r2SCAN+rVV10 run on sphalerite-type cadmium telluride finished: crystallographic density D_x = 5.75 g/cc, ΔE vs. competing phases = -287 meV/atom, energy of cohesion = 2.43 eV per atom; vs experiment: density 5.86 g/cm³ (cubic), cohesive energy 99 kcal/mol (ZnS type, atomization enthalpy at 298 K, thermochemical cycle)
r2SCAN+rVV10 run on PbGeS3 in P2_1/c finished: crystallographic density D_x = 5.02 g/cc, ΔE vs. competing phases = -14 meV/atom, energy of cohesion = 3.82 eV per atom; vs experiment: density 5.05 g/cm³ (monoclinic)
PBE run on ZrSmF7 in P2_1 finished: crystallographic density D_x = 4.12 g/cc, ΔE vs. competing phases = -13 meV/atom
r2SCAN run on AlV3 in P4/mmm finished: crystallographic density D_x = 5.24 g/cc, ΔE vs. competing phases = 34 meV/atom, energy of cohesion = 4.65 eV per atom, total DOS at the Fermi energy = 0.10 per eV per atom
r2SCAN run on strontium ferrate(IV) in C2/m finished: crystallographic density D_x = 5.25 g/cc, ΔE vs. competing phases = 80 meV/atom, energy of cohesion = 5.20 eV per atom; vs experiment: SrFeO3 (perovskite, Pm-3m): density 5.488 g/cm³ (from unit-cell volume)
r2SCAN run on WC-type molybdenum monocarbide finished: crystallographic density D_x = 8.63 g/cc, ΔE vs. competing phases = -47 meV/atom, total DOS at the Fermi energy = 0.19 per eV per atom; vs experiment: density 8.7 g/cm³ (γ, hexagonal)
r2SCAN+U run on VGaFe2O6 in R3 finished: crystallographic density D_x = 5.41 g/cc, ΔE vs. competing phases = 29 meV/atom
PBE run on LaRbO2 in R-3m finished: crystallographic density D_x = 5.28 g/cc, ΔE vs. competing phases = -86 meV/atom, energy of cohesion = 5.40 eV per atom